crystal & system & theory & remark & result \\
\hline
6L MoS$_{2}$ with layer sequence AbA–BcB–AbA–CaC–AbA–BcB (bottom to top) & stacking order: bottom → top, anions: uppercase & optB86b-vdW & not checked against measurements & site-averaged electrostatic potential difference φ_2 − φ_1 (layers indexed bottom to top) -48.5 mV; site-averaged electrostatic potential difference φ_3 − φ_2 (layers indexed bottom to top) 57.9 mV; site-averaged electrostatic potential difference φ_4 − φ_3 (layers indexed bottom to top) 58.3 mV; site-averaged electrostatic potential difference φ_5 − φ_4 (layers indexed bottom to top) -58.4 mV; site-averaged electrostatic potential difference φ_6 − φ_5 (layers indexed bottom to top) -66.5 mV \\
4L GaSe (AbbA/BccB/CbbC/BccB) & stacking order: bottom → top, anions: uppercase & optB86b-vdW & not checked against measurements & site-averaged electrostatic potential difference φ_2 − φ_1 (layers indexed bottom to top) -13.8 mV; site-averaged electrostatic potential difference φ_3 − φ_2 (layers indexed bottom to top) -0.1 mV; site-averaged electrostatic potential difference φ_4 − φ_3 (layers indexed bottom to top) -10.9 mV \\
a 4-layer stack of GaS in AbbA BccB CbbC BccB stacking & sites lettered from the bottom, anions in capitals & rev-vdW-DF2 & not checked against measurements & site-averaged electrostatic potential difference φ_2 − φ_1 (layers indexed bottom to top) -9.7 mV; site-averaged electrostatic potential difference φ_3 − φ_2 (layers indexed bottom to top) -0.3 mV; site-averaged electrostatic potential difference φ_4 − φ_3 (layers indexed bottom to top) -7.7 mV \\
6-layer stack of BN in Ab Bc Ca Ab Ca Bc stacking & stacking order: bottom → top, anions: uppercase & r2SCAN+rVV10 & not checked against measurements & site-averaged electrostatic potential difference φ_2 − φ_1 (layers indexed bottom to top) 143.2 mV; electron transfer into layer 2 from the underlying layer 1 -3.27 ×10¹² cm⁻²; site-averaged electrostatic potential difference φ_3 − φ_2 (layers indexed bottom to top) 126.7 mV; electron transfer into layer 3 from the underlying layer 2 -3.22 ×10¹² cm⁻²; site-averaged electrostatic potential difference φ_4 − φ_3 (layers indexed bottom to top) 121.0 mV; electron transfer into layer 4 from the underlying layer 3 -3.26 ×10¹² cm⁻² \\
AbA-BcB-AbA-BcB-CaC-stacked 5L MoSe$_{2}$ & stacking order: bottom → top, anions: uppercase & r2SCAN+rVV10 & not checked against measurements & site-averaged electrostatic potential difference φ_2 − φ_1 (layers indexed bottom to top) -38.4 mV; electron transfer into layer 2 from the underlying layer 1 1.42 ×10¹² cm⁻²; site-averaged electrostatic potential difference φ_3 − φ_2 (layers indexed bottom to top) 46.3 mV; electron transfer into layer 3 from the underlying layer 2 -1.54 ×10¹² cm⁻²; site-averaged electrostatic potential difference φ_4 − φ_3 (layers indexed bottom to top) -48.3 mV; electron transfer into layer 4 from the underlying layer 3 1.54 ×10¹² cm⁻² \\
6-layer WS$_{2}$ slab with layer sequence AbA, CaC, BcB, CaC, AbA, BcB, listed from the bottom & stacking order: bottom → top, anions: uppercase & HSE06 on r2SCAN+rVV10 geometries & not checked against measurements & site-averaged electrostatic potential difference φ_2 − φ_1 (layers indexed bottom to top) 54.2 mV; site-averaged electrostatic potential difference φ_3 − φ_2 (layers indexed bottom to top) 49.3 mV; site-averaged electrostatic potential difference φ_4 − φ_3 (layers indexed bottom to top) -49.2 mV; site-averaged electrostatic potential difference φ_5 − φ_4 (layers indexed bottom to top) -49.6 mV; site-averaged electrostatic potential difference φ_6 − φ_5 (layers indexed bottom to top) -54.2 mV \\
WSe$_{2}$, 6 layers, stacked AbA BcB CaC BcB CaC BcB & stacking order: bottom → top, anions: uppercase & HSE06 on r2SCAN+rVV10 geometries & not checked against measurements & site-averaged electrostatic potential difference φ_2 − φ_1 (layers indexed bottom to top) -37.1 mV; site-averaged electrostatic potential difference φ_3 − φ_2 (layers indexed bottom to top) -44.9 mV; site-averaged electrostatic potential difference φ_4 − φ_3 (layers indexed bottom to top) 44.3 mV; site-averaged electrostatic potential difference φ_5 − φ_4 (layers indexed bottom to top) -44.5 mV; site-averaged electrostatic potential difference φ_6 − φ_5 (layers indexed bottom to top) 36.1 mV \\